crystal & space group & system & theory & remark & ionization energy [eV] \\
\hline
WMo$_2$Se$_6$ & - & neutral selenium-on-molybdenum antisite (Se$_{\mathrm{Mo}}$) (site 1 of 2) in a sheet, 27-atom supercell & WC & - & 4.81 \\
ZrTeS$_4$ & - & neutral zirconium-on-tellurium antisite (Zr$_{\mathrm{Te}}$) in a sheet, 36-atom supercell & DFT (r2SCAN) & - & 6.41 \\
BeCd2SeTe2 & I-4m2 & (100) surface, 8.5 Å film & MS0 & - & 5.25 \\
Rb$_3$LuF$_6$ (010) surface & C2/m, no. 12 & film thickness 9.9 Å & DFT (r2SCAN) & - & 6.73 \\
Rb$_2$MgCdF$_6$ (110) surface & Fm-3m, no. 225 & film thickness 6.0 Å & DFT (PBEsol) & - & 6.93 \\
CsO$_4$Br (001) surface & I4$_1$/amd, no. 141 & film thickness 18.5 Å & BLYP & - & 7.13 \\
Cd$_4$ZnS$_3$Se$_2$ (010) surface & Cm, no. 8 & film thickness 4.1 Å & BEEF-vdW & - & 6.16 \\
La$_2$GeI$_2$ & - & 2D form & DFT (PBEsol) & - & 4.82 \\
high-temperature BaSiO$_3$ (001) surface & - & film thickness 18.7 Å & SCAN+rVV10 & - & 5.19 \\
RaBe$_2$P$_2$ (100) surface & I4/mmm, no. 139 & film thickness 11.3 Å & DFT (r2SCAN) & - & 3.94 \\
Y$_2$SnTe$_4$ (001) surface & C2/m, no. 12 & film thickness 13.5 Å & hybrid DFT (HSE06) & - & 5.39 \\
HgZn$_4$S$_4$Se (100) surface & Imm2, no. 44 & film thickness 5.8 Å & DFT (PBEsol) & - & 5.63 \\
MgZnO$_2$ (001) surface & I4$_1$/amd, no. 141 & film thickness 6.4 Å & DFT (r2SCAN) & - & 4.58 \\
Bi2AcLi2Rb (11-20) surface & No. 164 & film thickness 7.3 Å & hybrid DFT (HSE06) & - & 3.68 \\
InSbS$_3$ & C2/m, no. 12 & 2D form, thickness 1 layer & HSE06+D3 & - & 6.23 \\
HgZnSeTe & P3m1 & (11-20) surface, 6.4 Å film & HISS & - & 6.12 \\
Mg$_2$Zn$_3$SSe$_4$ (11-20) surface & R3m, no. 160 & film thickness 4.0 Å & DFT (r2SCAN) & - & 6.12 \\
Hf2PtSe3Te3 & Cm & sheet, 1 layer & r2SCAN+D3(BJ) & doubtful: the cells may differ in a second way, such as a distortion that only some of them made, so their differences needn't come from the stated change & 5.04 \\
Mg$_2$Cd$_3$S$_3$Se$_2$ (11-20) surface & R3m, no. 160 & film thickness 6.2 Å & DFT (PBEsol) & - & 5.80 \\
hexagonal CsVCl$_3$ (11-20) surface & - & film thickness 14.4 Å & hybrid DFT (HSE06) & not the ground state & 4.67 \\
Mg$_2$CdZnSe$_4$ (010) surface & Cm, no. 8 & film thickness 8.3 Å & DFT (r2SCAN) & - & 6.33 \\
SbSeCl & C2/m, no. 12 & 2D form, 2-layer & HSE06+D3 & - & 6.38 \\
Li2TeS3 & P21/c & (010) surface, 17.0 Å film & DFT (PBEsol) & - & 6.27 \\
KGdTe4 & P4/nbm & (100) surface, 6.7 Å film & hybrid DFT (HSE06) & - & 5.39 \\